VO(OiPr)3 adsorbed on α-cristobalite SiO2(101) with 4.9 single silanols per nm², molecularly adsorbed at 0.61 per nm² / r2SCAN+rVV10 (remark: this method missed its lab check) / adsorption energy, negative when adsorption is favourable: -1.36 eV
a 5-layer stack of WSe2 in AbA BcB AbA BcB CbC stacking, sites lettered from the bottom, anions in capitals / rev-vdW-DF2 (remark: not checked against measurements) / interlayer distance between the facing atomic planes of layers 1 and 2 from the bottom: 3.184 Å / interlayer distance between the facing atomic planes of layers 2 and 3 from the bottom: 3.186 Å / interlayer distance between the facing atomic planes of layers 3 and 4 from the bottom: 3.186 Å / interlayer distance between the facing atomic planes of layers 4 and 5 from the bottom: 3.176 Å
adsorbate-free Ru(0001), surface Ru atom (bonded to H and 9 Ru; 0.1 Å below the adsorbate-free surface's top heavy atom) beside the adsorbed product of the step Ta(NMe2)5 → Ta(NMe2)4* + NMe2*, surface concentration Γ = 0.99 nm⁻² / PBEsol ΔSCF on r2SCAN+rVV10 geometries (remark: its lab check passed, but had no case like this; the product may have lower forms) / binding energy Eb of the ruthenium 3d5/2 level with respect to the Fermi energy after calibration to one experimental line: 279.69 eV / Ru 3d5/2 chemical shift referenced to the substrate's own Ru 3d5/2 line: -0.30 eV
fcc Al, diffusion of the Cu_Al-V_Al complex, path: the lowest for long-range travel / r2SCAN meta-GGA / migration energy ΔEm: 0.65 eV
cubic Li2RhAl (space group F-43m) / r2SCAN meta-GGA (remark: not checked against measurements) / ρ₀λ product (constant mean free path approximation): 9.61 ×10⁻¹⁶ Ω m²
amorphous In-Ga-Zn-O (In:Ga:Zn = 3:1:2), O atom (bonded to 4 In; 2.55 Å from the defect) at an O vacancy (charge +2; the missing O was bonded to 2 In and 1 Ga; nearest metals In at 2.2 Å, In at 2.5 Å, Ga at 3.0 Å, Ga at 3.1 Å and In at 3.3 Å) / r2SCAN meta-GGA (remark: not checked against measurements; a learned potential made the glass; includes a lasting rearrangement of the glass; without the cell's charged background, about 0.2 eV higher per unit of positive charge; with the core hole its sign may differ) / ΔEB(O 1s, initial state) with respect to the pristine-film O average: -0.15 eV / O 1s binding energy shift without final-state effects, relative to the same atom in the absence of the defect: -0.14 eV
amorphous In-Zn oxide (In:Zn = 1:3), O atom (bonded to 4 In; 3.60 Å from the defect) at interstitial H (charge -1; as a hydroxyl; nearest metals Zn at 2.6 Å, In at 2.7 Å, In at 2.8 Å, Zn at 2.9 Å and Zn at 2.9 Å) / HSE06 on r2SCAN geometries (remark: such values missed their lab check; a learned potential made the glass; it may ionize in a larger cell; metals trap two of the electrons, and in HSE06 such forms are almost never as stable as charge +1; the sign means little, as η is near 1) / ¹⁷O quadrupole coupling C_Q (eQV_zz/h): -3.21 MHz
β-Si3N4(0001) surface with 6.0 NH2 and 6.0 NH groups per nm², surface N atom (bonded to 2 H and 2 Si; donating 2 H bonds to N; 1.4 Å below the adsorbate-free surface's top heavy atom) beside the adsorbed product of the step N-WF5* + NH3 → N-WF4(NH2)* + HF (earlier: WF6 binds at N-H and loses F as HF), surface concentration Γ = 0.67 nm⁻² / PBEsol ΔSCF on r2SCAN+rVV10 geometries (remark: its lab check passed, but had no case like this; the product may have lower forms) / N 1s core ionization energy (relative to the vacuum level of the surface with no adsorbate, calibrated using one experimental peak): 403.03 eV / N 1s chemical shift referenced to the substrate's own N 1s line: 2.48 eV
InGaZnO4 with an amorphous structure, O atom (bonded to 2 Ga and 1 Zn; 2.77 Å from the defect) at an O vacancy (charge 0; the missing O was bonded to 3 In and 1 Ga; nearest metals In at 1.7 Å, In at 2.2 Å, Ga at 2.2 Å, In at 2.3 Å and Ga at 3.5 Å) / LAK on r2SCAN geometries (remark: such values missed their lab check; a learned potential made the glass; it may ionize in a larger cell) / ¹⁷O quadrupole coupling C_Q (eQV_zz/h): 4.37 MHz
cubic Cu (space group Fm-3m), substitutional Al-Mn pair (both on Cu sites), 108-site supercell, pair separation 4.40 Å, lattice-site separation 4.37 Å, 2 common host neighbors / r2SCAN meta-GGA / minimum Mn-Cu distance: 2.55 Å / distance of the manganese atom from its nominal lattice position: 0.01 Å
gas-phase dissociative electron attachment e⁻ + BMe2(NH3) → BMe(NH3) + CH3⁻ / CCSD(T)//ωB97X-D3(BJ) (remark: not checked against measurements) / thermodynamic threshold (T = 0 K): 3.54 eV
4H-SiC, B–O complex (B_C–O_i), 4H polytype, charge 0, spin 1/2, on the hexagonal site of C, about Cs symmetry, nucleus: Si with 3 C at 1.87 to 1.89 Å and 1 B at 1.89 Å, 1.89 Å from the atom with the most spin, mean of 2 alike / HSE06 hybrid DFT (remark: this charge is never the stable one) / spin-up minus spin-down electron count in the atom's Voronoi cell: 0.014 electrons / l = 0 projected spin population in the atom's PAW sphere: -0.002 electrons / l = 1 component of the spin population in the atom's PAW sphere: -0.005 electrons / Nd↑ − Nd↓ in the atom's PAW sphere: 0.009 electrons
hydroxylated α-Al2O3(0001) (5.1 terminal OH/nm², 5.1 bridging OH/nm²), band of the O-H stretch of OH bonded to three Al (7 modes per cell), cell area 1.4 nm² / rev-vdW-DF2 (remark: not checked against measurements) / IIR per cell (E ⊥ surface): 140 km/mol
layer of F adatoms on tetragonal MoSi2(110) with Mo/Si termination, surface cell area 1.25 nm² / rev-vdW-DF2 (remark: not checked against measurements; at best metastable in rev-vdW-DF2) / average formation energy per adsorbate at a coverage of 16.8 nm⁻², relative to gas-phase F2: -3.17 eV
hexagonal GaN (space group P63mc), B4 structure, tensile axis ∥ [2-1-13], uniaxial stress state / DFT (PBEsol) (remark: not checked against measurements) / ε_eng at peak tensile stress: 20 %
amorphous Ga-Zn-O with Ga:Zn = 1:1, H atom (neighbours Ga at 1.67 Å (which has 3 O), Ga at 1.73 Å (3 O); nearest O at 2.60 and 2.62 Å) at an O vacancy holding one H (charge +1; as H on metal; the missing O was bonded to 3 Ga; nearest metals Ga at 1.7 Å, Ga at 2.0 Å, Ga at 2.7 Å, Zn at 3.2 Å and Zn at 3.2 Å) / r2SCAN meta-GGA (remark: such values missed their lab check, which had only other elements; a learned potential made the glass) / quadrupolar coupling C_Q(²H): 0.055 MHz / quadrupolar asymmetry: 0.75
amorphous In-Ga-O with In:Ga = 1:1, Ga atom (with a share of the trapped electrons; neighbours O at 1.84, 1.94 and 2.07 Å; nearest metal Ga at 2.45 Å; 1.44 Å from the defect) at an O vacancy (charge 0; the missing O was bonded to 1 In and 2 Ga; nearest metals Ga at 1.4 Å, Ga at 1.6 Å, In at 2.6 Å, In at 3.8 Å and In at 3.9 Å) / LAK on r2SCAN geometries (remark: such values missed their lab check; a learned potential made the glass) / ⁷¹Ga quadrupole coupling constant (C_Q): -40.0 MHz / quadrupolar asymmetry: 0.57
interstitial Cl in amorphous In-Ga-Zn oxide (In:Ga:Zn = 2:3:1), at a site where it rests at charge -1 as a chloride ion, with Cl bonded to In at 2.47 Å, In at 2.67 Å, Fermi level at the conduction band minimum, against ½Cl2 / HSE06 (relaxed in HSE06) (remark: a learned potential made the glass; not checked against measurements; one site in one model) / defect formation energy, q = -1: -0.47 eV
reaction step from MoO2Br2* and SiH3* to MoO2Br* and SiH3Br* on the Mo(110) facet / optB88-vdW//rev-vdW-DF2 (remark: the same calculation in rev-vdW-DF2 missed its lab check; a much lower path may exist; only an estimate, as no saddle converged; further bonds break past the saddle) / transition-state energy relative to the separately adsorbed reactants: 4.48 eV
Ruddlesden-Popper form of Ca4Hf3O10, stress-free, space group P21/c, the ideal Ruddlesden-Popper cell's axes a ≤ b, single domain at 0 K and fixed strain / DFT-LDA (remark: the Ruddlesden-Popper cell can't hold tilts that may lower it) / lowest principal value of the static dielectric constant κ: 19.7 / intermediate principal static relative permittivity: 22.2 / maximum principal static relative permittivity: 23.2
TaCl2(NH2)⁻(g) → TaCl(NH2)⁻(g) + Cl(g) / ωB97M-V//ωB97X-D3(BJ) (remark: not checked against measurements; a ground state's spin is unsure) / E_diss at 0 K: 4.85 eV
ζ-Nb2O5, Si interstitial defect, each chemical potential set to the energy per atom of the pure element / rev-vdW-DF2 with HSE06 band edges (remark: a lower state may be missing; not checked against measurements) / midgap formation energy: -5.76 eV / stable charge state q at midgap EF: 4 e
free-standing (100) slab of polar orthorhombic (Pca21) ZrO2 with 6 cation layers, polar axis c, 1×2 cell, bare, doped with 1 Si for Zr per 51 Å² cell, dopants in the second cation layer / one-shot HSE06 on r2SCAN+rVV10 orbitals and geometries (remark: not checked against measurements; includes the doped film's leaving its phase) / silicon doping energy ΔE for film + SiO2 (α-cristobalite) → doped film + ZrO2 (monoclinic): 0.610 eV per Si
180° domain wall on (010) in polar orthorhombic (Pca21) ZrO2, keeping the tetragonal pattern, polar layers in register, biaxial ε = -3% transverse to the polar axis / r2SCAN meta-GGA (remark: not checked against measurements; the wall didn't survive in r2SCAN+rVV10) / DW energy: 337.4 mJ/m² / barrier for rigid one-step wall motion, O staying in its cation tetrahedron: 28.5 mJ/m²
the gas-phase dissociative electron attachment e⁻ + BFCl2 → BFCl + Cl⁻ / PBE0-D3(BJ)//ωB97X-D3(BJ) (remark: not checked against measurements) / thermodynamic threshold (T = 0 K): 1.58 eV
zinc-blende GaP (space group F-43m), C on P's site, charge -1, no free-carrier scattering / r2SCAN + T-matrix and Boltzmann transport (remark: this method missed its lab check on dopants that give free carriers; the defect's scattering is probably a little low) / critical defect density nc for a 10% loss of lattice thermal conductivity (LTC) at 300 K: 3.2e+19 cm^-3 / critical defect density nc for a 50% loss of lattice thermal conductivity (LTC) at 300 K: 4.7e+20 cm^-3
cubic ZrN (space group Fm-3m), bound F–vacancy pair, with the vacancy on the Zr site,, F uptake from HF with H2 evolution, at a site bordered by 3 Zr and 4 N, counting the cost of creating the vacancy by moving one Zr to its elemental phase / r2SCAN meta-GGA (remark: not checked against measurements) / solution energy without ZPE correction: 3.66 eV / E_sol (with ZPE): 3.63 eV
cubic LiRhAl2 (space group Fm-3m), DFT-r2SCAN optimised crystal structure / r2SCAN + SOC + Boltzmann transport with a constant mean free path (remark: the same calculation in r2SCAN missed its lab check) / 1/(e·abs(mean RH)) at 295 K: 10.6 ×10²² cm⁻³ / Hall mobility μH at 295 K per nanometer of mean free path: 0.701 cm² V⁻¹ s⁻¹
rutile cell of 8 TiO2 formula units with 1 Ti replaced with B and 1 H inserted interstitially, space group P1, fully optimized lattice, most stable atomic arrangement found / DFT (PBEsol) (remark: not checked against measurements) / softest optical mode frequency at Γ (25 atoms per cell, LO-TO splitting not included): 82 cm-1 / frequency of the hardest optical Γ mode in the 25-atom cell with no LO-TO correction: 3099 cm-1
amorphous-phase Na2Si2O5, reaction Si-O + H2O → Si-OH + H-O of one molecule with one Si-O bond, for one 1.58 Å bond taken as typical, with O (coordinated to 1 Si and 3 Na, at 92°, 108° and 132° to the bond) displaced from the attacked Si (4-fold coordinated by O) / PBE0-D3(BJ) on r2SCAN+rVV10 geometries (remark: the same calculation in r2SCAN+rVV10 missed its lab check on reaction energies; a learned potential made the glass; other bonds change too; the search is unsure in glasses with a metal; the attacked bond doesn't fully break) / reaction energy relative to the gas-phase molecule and the pristine glass (negative = exothermic): 0.08 eV
Σ59(553)[1-10] symmetric tilt GB in fcc Ag / r2SCAN meta-GGA (remark: not checked against measurements) / work of separation, W_sep: 1.54 J/m²
(111)-oriented TiN with O on every N site of the next growth layer and H attached to one of every three such O atoms, C atom (in C5H9N2, which has no bond to the surface; bonded to 3 H and N; one of 2 alike) of reacted 1,3-dimethylimidazol-2-ylidene (turned into C5H9N2 (with H from the slab, with no bond to the surface)), surface concentration Γ = 1.08 nm⁻² / r2SCAN on r2SCAN+rVV10 geometries (remark: an idealized termination; other products may be lower) / ground-state partial charge on C from Bader analysis: 0.33 e